DFT results

orthorhombic NaCaYCdF$_8$ [Pmmm, No. 47]; r2SCAN meta-GGA; mass per unit volume: 4.39 g/cm^3; E$_{hull}$ (compound itself excluded from the hull): 17 meV per atom; cohesive energy per atom: 4.96 eV per atom
rhombohedral ZrTa$_2$C$_2$ [R$\bar{3}$m, No. 166]; r2SCAN meta-GGA; mass per unit volume: 11.73 g/cm^3; cohesive energy per atom: 8.20 eV per atom; density of states at the Fermi level: 0.187 per eV per atom
tetragonal CsLiTeO$_4$ [I$\bar{4}$, No. 82]; r2SCAN meta-GGA; mass per unit volume: 3.84 g/cm^3; E$_{hull}$ (compound itself excluded from the hull): 45 meV per atom; cohesive energy per atom: 3.83 eV per atom
trigonal SrSn$_4$O$_9$ [P321, No. 150]; r2SCAN meta-GGA; mass per unit volume: 5.42 g/cm^3; E$_{hull}$ (compound itself excluded from the hull): 192 meV per atom; cohesive energy per atom: 4.78 eV per atom
GeSb4Se4 [P-3m1]; r²SCAN+D4; mass per unit volume: 5.87 g/cm^3; E$_{hull}$ (compound itself excluded from the hull): 39 meV per atom; density of states at the Fermi level: 0.01 per eV per atom
In2BiSe [P4/mmm]; r²SCAN+rVV10; mass per unit volume: 7.82 g/cm^3; E$_{hull}$ (compound itself excluded from the hull): 65 meV per atom; cohesive energy per atom: 2.92 eV per atom; density of states at the Fermi level: 0.34 per eV per atom
rhombohedral Mg$_3$IrO$_6$ [R$\bar{3}$, No. 148]; r2SCAN meta-GGA; mass per unit volume: 5.54 g/cm^3; E$_{hull}$ (compound itself excluded from the hull): 27 meV per atom; cohesive energy per atom: 5.00 eV per atom
defect chalcopyrite ZnGa2S4 [I-4]; r2SCAN meta-GGA; mass per unit volume: 3.77 g/cm^3; E$_{hull}$ (compound itself excluded from the hull): -30 meV per atom; cohesive energy per atom: 3.60 eV per atom [observed: density = 3.8 g/cm³ (defect chalcopyrite, structure assignment uncertain)]
monoclinic Bi$_4$B$_6$O$_{15}$ [C2/c, No. 15]; r²SCAN+rVV10; mass per unit volume: 7.43 g/cm^3; E$_{hull}$ (compound itself excluded from the hull): -6 meV per atom; cohesive energy per atom: 5.81 eV per atom
trigonal zinc tetracyanoborate [P$\bar{3}$m1, No. 164]; r²SCAN+rVV10; mass per unit volume: 1.73 g/cm^3; E$_{hull}$ (compound itself excluded from the hull): 556 meV per atom; cohesive energy per atom: 5.80 eV per atom
tetragonal YAg$_4$Cd$_8$ [I4/mmm, No. 139]; r²SCAN+rVV10; mass per unit volume: 8.97 g/cm^3; E$_{hull}$ (compound itself excluded from the hull): 9 meV per atom; cohesive energy per atom: 2.27 eV per atom; density of states at the Fermi level: 0.45 per eV per atom
Zr4GaN2 [P63/mmc]; r2SCAN meta-GGA; mass per unit volume: 6.76 g/cm^3; E$_{hull}$ (compound itself excluded from the hull): 127 meV per atom; cohesive energy per atom: 6.30 eV per atom; density of states at the Fermi level: 0.40 per eV per atom